[r²SCAN+U] FeB₂O₄ (space group P-1, no. 2), calculated at 300 K: median speed (heat carriers along the best direction) = 3.8 km/s, median lifetime (heat carriers along the best direction) = 5.5 ps